First-principles data

Within PBEsol ΔSCF on r2SCAN+rVV10 geometries, a surface O atom (bonded to 2 Ga, and to Zn of the adsorbate; 0.4 Å above the adsorbate-free surface's top heavy atom) beside reacted ZnEt2 (split into C2H5Zn (on Ga and O) and C2H5 (on Ga)) on pristine β-Ga2O3(010) (coverage 0.73 × 10¹⁴ cm⁻²) (remark: its lab check passed, but had no case like this; the surface is metastable, as it has a lower form; other products may be lower) is found to have an O 1s core ionization energy (relative to the vacuum level of the surface with no adsorbate, calibrated using one experimental peak) of 537.36 eV and an O 1s binding energy shift relative to the substrate peak of 0.94 eV.